GeS2, sheet / HSEsol / ionization potential (IP) 6.4 eV
O$_{2}$Sn, ultrathin sheet, +2% in-plane uniaxial strain perpendicular to the shortest lattice vector / rSCAN / ionization potential (IP) 8.8 eV